amorphous SiO2 with 4.1×10¹⁴ OH/cm², reaction WF6 → WF5* + F* (opening one of the surface's Si-O bonds), 1.45 nm² supercell | optB88-vdW//r2SCAN+rVV10 (remark: r2SCAN+rVV10 missed its lab check on barriers; one patch of a glass that a learned potential made; the slab has a lower form) | activation barrier (from the adsorbed state) 1.04 eV | transition-state energy (relative to the separated reactants) 0.39 eV